First-principles data

LAK on r2SCAN geometries predicts that a Zn atom (bonded to 4 O; 3.59 Å from the defect) at interstitial H (charge +1; as a hydroxyl; nearest metals Zn at 2.4 Å, In at 2.7 Å, Zn at 2.9 Å, Ga at 3.0 Å and Zn at 3.0 Å) in amorphous InGaZnO4 cooled from the melt at 3 K/ps (remark: such values missed their lab check; a learned potential made the glass; includes a lasting rearrangement of the glass) has a QCC C_Q for Zn-67 of 26.2 MHz.